{"compound": "Ti4IrAg", "space_group": "P4/mmm", "method": "r2SCAN+SOC", "volume [Å^3/atom]": 16.3}
{"compound": "Pb2Zn2STe2Se", "space_group": "Pm", "method": "PBEsol", "remark": "without LO-TO splitting", "highest-frequency Γ mode without LO–TO splitting [cm⁻¹]": 270}
{"compound": "CaMg2Sb2O8", "space_group": "P-3", "method": "PBEsol", "remark": "doubtful: two programs disagree under PBEsol", "lowest zone-center optical phonon frequency (negative if imaginary) [cm⁻¹]": 28.16}
{"compound": "Ba2CaCl6", "space_group": "P-62m", "method": "HSE06", "volume [Å^3/atom]": 26.9}
{"compound": "delafossite PtCoO2", "system": "(0001) plane strained biaxially by +2.4%", "method": "HSE06", "remark": "without LO-TO splitting", "highest-frequency Γ mode without LO–TO splitting [cm⁻¹]": 764, "expt.": "unstrained PtCoO2 (delafossite, R-3m): highest zone-centre phonon = 728 cm⁻¹ (A1g, highest of Raman-active modes only, Raman scattering)"}
{"compound": "WZnAl2", "space_group": "I-4m2", "system": "at 15 GPa", "method": "LDA+SOC", "lowest zone-center optical phonon frequency (negative if imaginary) [cm⁻¹]": 156.0}
{"compound": "HfZrGe2O8", "space_group": "Cm", "system": "at a pressure of 10 GPa", "method": "r2SCAN", "a-axis lattice constant [Å]": 10.54, "unit-cell parameter b [Å]": 3.775, "length of lattice vector c [Å]": 7.529, "D_calc [g/cm^3]": 6.447, "average nearest-neighbour interatomic distance [Å]": 1.881, "shortest center-to-vertex distance in the O coordination polyhedron [Å]": 1.830}
{"compound": "CuCd2InSe4", "space_group": "Cm", "system": "(010) plane strained biaxially by -1%", "method": "PBEsol", "lowest zone-center optical phonon frequency (negative if imaginary) [cm⁻¹]": 34.23}